{"compound": "Ge(100)-(2×1), with one I on each dimer atom", "system": "etch step (*Ge)2(*GeI)GeI + HI(g) → (*Ge)(*GeI)GeI2 + *GeH (HI breaking the Ge-Ge back bond), 1.28 nm² cell", "method": "r²SCAN+rVV10", "remark": "its k-points omit Γ, so the gap may be too wide", "highest occupied level of the slab (before the step, relative to vacuum) [eV]": -5.54, "lowest unoccupied level of the slab (before the step, relative to vacuum) [eV]": -4.41}
{"compound": "isolated Sb adatom at a close-packed step edge of Ni(100)", "method": "transition-state theory on r²SCAN+rVV10 with RPBE's prefactor", "remark": "this method missed its lab check on barriers", "rate per path of hopping along the step's foot (25 °C) [s⁻¹]": 23000, "rate per path of hopping along the step's foot (100 °C) [s⁻¹]": 940000, "rate per path of hopping along the step's foot (250 °C) [s⁻¹]": 6.5e+07, "rate per path of hopping along the step's foot (400 °C) [s⁻¹]": 6.8e+08}
{"compound": "SiCl4* on Co/Si-terminated CoSi(100) precovered with 20.5 Co*/nm²", "system": "periodic surface cell of 1.17 square nanometres", "method": "rev-vdW-DF2", "net Bader charge on the adsorbate [e]": -0.04, "work function change on adsorption [eV]": -0.68, "highest harmonic wavenumber of the adsorbate [cm-1]": 599}
{"compound": "Rh(111) with no preadsorbed species", "system": "band of the symmetric C-H stretch of CH3 bonded to Al (one mode per cell) at the reacting site before the step Cl* + AlMe2* → AlMe2Cl (earlier: AlMe2Cl monomer dissociates at its bond to Cl), slab model with a cell area of 1.0 nm²", "method": "r²SCAN+rVV10", "mean length of the stretching bonds [Å]": 1.094, "Cartesian force constant between the bond's two atoms (along the bond) [eV/Å²]": 30.1}
{"compound": "bare Ru(0001)", "system": "band of the rock of CH3 bonded to three Ru (the higher in wavenumber of 2 such; one mode per cell) at the reacting site after the step InMe3 → InMe2* + Me*, 1.0 nm² cell", "method": "r²SCAN+rVV10", "remark": "the product may have lower forms", "share of the named motion in the band [%]": 69}
{"compound": "α-cristobalite SiO2(101) with 4.9 single silanols per nm²", "system": "reaction O-Mn(iPr-amd)* + H2S → O-Mn(SH)* + HiPr-amd (co-reactant's ligand exchange; following O-H* + Mn(iPr-amd)2 → O-Mn(iPr-amd)* + HiPr-amd; the grafted Mn is bonded to one O and one OH of the surface; iPr-amd = N,N'-diisopropylacetamidinato), 1.63 nm² cell", "method": "ωB97M-V//r²SCAN+rVV10", "remark": "r2SCAN+rVV10 missed its lab check on barriers; a barrierless path may exist; a lower path may exist", "activation barrier (from the adsorbed state) [eV]": 0.27, "transition-state energy (relative to the separated reactants) [eV]": -0.14, "reverse barrier (from the adsorbed products) [eV]": 1.33, "overall barrier (largest rise from any state to a later one, desorption included) [eV]": 1.88}
{"compound": "amorphous ZnSnO3", "system": "reaction Zn-O + NH3 → Zn-NH2 + H-O of one molecule with one Zn-O bond, at one 1.92 Å bond picked for a low transition state, with the attacked Zn bonded to 4 O, and the leaving O to 2 Zn and 1 Sn at angles of 123° and 125° to the bond, with the molecule beside it, before it reacts", "method": "r²SCAN+rVV10", "remark": "a learned potential made the glass; other bonds change too", "distance from the attacked Zn to the leaving O [Å]": 1.96, "distance from the attacked Zn to the molecule's N [Å]": 2.83, "distance from the molecule's N to the transferred H [Å]": 1.03, "distance from the leaving O to the transferred H [Å]": 1.66}
{"compound": "single Cl adatom on the Ir(100) surface", "method": "r²SCAN+rVV10", "distance to the nearest Ir atom (at its lowest site) [Å]": 2.37, "height above the clean surface's outermost atom (at its lowest site) [Å]": 1.96, "Bader charge (at its lowest site) [e]": -0.37, "magnitude of its Hirshfeld spin moment (at its lowest site) [μB]": 0.00}
{"compound": "amorphous HfO2 with 6.7 F per nm²", "system": "F atom (bonded to B) of intact adsorbed BF3, coverage 0.84 per nm²", "method": "r²SCAN ΔSCF on r²SCAN+rVV10 geometries", "remark": "its lab check passed, but had no case like this; one small patch, and a learned potential made the glass; the surface is metastable, as it has a lower form", "core-level F 1s binding energy (from the vacuum level of the adsorbate-free surface, calibrated to one measured line) [eV]": 691.78}
{"compound": "HfZrO4", "space_group": "Pc", "system": "C on O's site next to Sc on Hf's site, polar orthorhombic phase, Hf and Zr in alternate (001) planes, charge 0, spin 1/2, on the O site with 2 Hf and 1 Zr at a mean 2.11 Å, about C1 symmetry, nucleus: O with 2 Hf at 2.13 to 2.18 Å and 2 Zr at 2.16 to 2.28 Å, 4.39 Å from the atom with the most spin", "method": "r²SCAN on HSE06 geometries", "remark": "this charge is never the stable one", "quadrupole coupling eQVzz/h of ¹⁷O [MHz]": -1.30, "net spin on the atom (in its Voronoi cell) [electrons]": 0.020}
{"compound": "Si–Ge bond cleavage in Si(GeH3)(OH)F-GeH3 (a cluster model of SiGe) by OH⁻ in aqueous solution", "system": "microsolvated by 3 extra waters, 1 mol/L etchant, associative route", "method": "B3LYP-D4/C-PCM", "remark": "this method missed its lab check; ωB97M-V's barriers for Ge and SiGe are far above those from measured etch rates", "Gibbs energy rise at 25 °C (between the two points that set ωB97M-V's barrier) [kJ/mol]": 47.4}
{"compound": "bare monoclinic ZrO2(001)", "system": "ordered monolayer of C6H6O (R-OH → RO* + H*, R = phenyl, H* on a surface anion), 2.48 molecules per nm², 2 per cell", "method": "rev-vdW-DF2", "mean number of bonds to the surface [per molecule]": 2, "mean bond length from the molecule's O to the surface's Zr [Å]": 2.21}
{"compound": "Si(100)-(2×1):Br with one Br per dimer Si atom", "system": "one impact of a neutral 50 eV Ar atom, along the normal, straight-in line passing 0.93 Å from Br (z = +2.1 Å) and 0.70 Å from Si (z = 0), z from the top, slab at 0 K, when the projectile feels its largest force", "method": "r²SCAN+rVV10 on r²SCAN geometries", "remark": "not checked against measurements; one trajectory, not a mean", "potential energy (relative to the slab at rest and the projectile far away) [eV]": 22.38}
{"compound": "amorphous In2O3", "system": "hydroxyl's O at interstitial H (charge +1)", "method": "LAK on r²SCAN geometries", "remark": "such values missed their lab check; a learned potential made the glass; some sites aren't minima in HSE06; some sites include a lasting rearrangement of the glass", "size of the quadrupole coupling C_Q of ¹⁷O (mean over 29 sites) [MHz]": 5.50, "size of the quadrupole coupling C_Q of ¹⁷O (lowest of 29 sites) [MHz]": 3.15, "size of the quadrupole coupling C_Q of ¹⁷O (highest of 29 sites) [MHz]": 6.78, "scatter (1σ) of the size of the quadrupole coupling C_Q of ¹⁷O (over 29 sites) [MHz]": 0.91, "size of the quadrupole coupling C_Q of ¹⁷O (mean over the 6 sites where it's bonded to 2 In) [MHz]": 5.55, "size of the quadrupole coupling C_Q of ¹⁷O (mean over the 22 sites where it's bonded to 3 In) [MHz]": 5.50}
{"compound": "extra Ir atom in low-density amorphous SiO2", "system": "charge state -1, EF at midgap, averaged over the lowest-energy site of each cell", "method": "r2SCAN", "remark": "not checked against measurements; the glass is a bond-switching model", "solution energy (against bulk Ir) [eV]": 5.81, "solution energy (against a free Ir atom) [eV]": -1.29}
{"compound": "am-Ta2O5 with a surface OH concentration of 4.7 per nm²", "system": "C atom (bonded to 3 H and O) of intact adsorbed MeOH, θ = 0.79 nm⁻²", "method": "r²SCAN+rVV10", "remark": "one small patch, and a learned potential made the glass; the surface is metastable, as it has a lower form", "bond length C-H [Å]": 1.09, "bond length C-O [Å]": 1.45, "height above the adsorbate-free surface's top heavy atom [Å]": -1.4}
{"compound": "amorphous oxide of In and Zn in the atomic ratio 5:1", "system": "O atom (bonded to 3 In at 2.03 to 2.12 Å), quenched, defect-free, sample ID 5", "method": "LAK on r²SCAN geometries", "remark": "such values missed their lab check; a learned potential made the glass", "quadrupole coupling C_Q of ¹⁷O [MHz]": 4.67}
{"compound": "reaction of SnClI with HI to form SnI2 and HCl in the gas phase", "method": "transition-state theory with Eckart tunneling on PW6B95-D3(BJ)//ωB97X-D3(BJ)", "remark": "the same calculation in ωB97M-V missed its lab check on rates; overstated, as the saddle lies below the reactants", "log10 of the rate constant in cm³ molecule⁻¹ s⁻¹ (100 °C, high-pressure limit)": -11.9, "log10 of the rate constant in cm³ molecule⁻¹ s⁻¹ (200 °C, high-pressure limit)": -12.2, "log10 of the rate constant in cm³ molecule⁻¹ s⁻¹ (300 °C, high-pressure limit)": -12.4, "log10 of the rate constant in cm³ molecule⁻¹ s⁻¹ (400 °C, high-pressure limit)": -12.5}
{"compound": "zinc-blende GaAs", "space_group": "F-43m", "system": "Er on Ga's site, neutral", "method": "PBEsol (partly with r²SCAN force constants) + T-matrix", "remark": "not checked against measurements; from a small supercell, whose images affect the defect strongly", "lowest resonant phonon-scattering frequency (sharp or broad, from the scattering phase shifts) [THz]": 1.2}
{"compound": "O substituting for N at the Σ5 (210)[001] symmetric tilt grain boundary in rock-salt TiN", "system": "one solute atom per 0.80 nm²", "method": "r2SCAN", "remark": "not checked against measurements", "segregation energy from a substitutional site in bulk TiN (negative if bound) (most stable site) [eV]": -0.30}
{"compound": "reconstructed F-terminated amorphous Al2O3", "system": "recoil ejection of AlF from the surface, collective kick of the AlF unit (shared ligands in) along the surface normal, outward, 3 Al–O and 1 F–Al bonds to the surface, Al at −2.74 Å relative to the highest atom, 1.11 nm² cell, 0 K", "method": "r2SCAN", "remark": "a learned potential made the glass; on a coarse k-mesh that may miss the band edges", "calculated band gap of the slab (before the kick) [eV]": 4.74}
{"compound": "amorphous oxide with a metal composition of In:Ga:Zn = 1:3:6", "system": "O atom (bonded to 1 In and 3 Zn; 3.17 Å from the defect) at interstitial H (charge +1; as a hydroxyl; nearest metals Ga at 2.4 Å, Zn at 2.6 Å, Zn at 2.6 Å, Ga at 2.8 Å and Zn at 3.1 Å)", "method": "LAK on r²SCAN geometries", "remark": "such values missed their lab check; a learned potential made the glass; the sign means little, as η is near 1", "quadrupole coupling C_Q of ¹⁷O [MHz]": 1.53}
{"compound": "As vacancy near the interface of pseudomorphic In0.5Ga0.5As on InP(001)", "system": "d_int = 3.7 Å in In0.5Ga0.5As (interface #1), 1NN shell: 2 Ga, 2 In", "method": "TASK", "remark": "one site in one model; a metastable level in HSE06; the same calculation in HSE06 missed its lab check", "transition level above valence band of In0.5Ga0.5As (+1/0) [eV]": 0.69}
{"compound": "unsupported 6-cation-layer ZrO2 (001) slab cleaved from the monoclinic P21/c phase", "system": "2×1 cell, bare, 1 Al on Zr sites and 1 F on O sites per 54 Å² cell, dopants in the outermost cation layer", "method": "r²SCAN+rVV10", "remark": "not checked against measurements", "shortest distance from Al to F [Å]": 3.87, "mean change in the bond vectors far from the dopants [Å]": 0.01}